## MgFeO3 (space group R3, no. 146)
r2SCAN+U results
ΔHf: -1.98 eV/atom

## Sr2CoRuO6 (space group C2/m)
r2SCAN+U results
ΔHf: -2.13 eV/atom